Computed values

r2SCAN with HSE06's shift predicts that melt-quenched amorphous Hf0.89Al0.11O1.94 (remark: a learned potential made the glass) has a calculated Tauc gap of 5.467 eV and a refractive index at 633 nm of 2.049.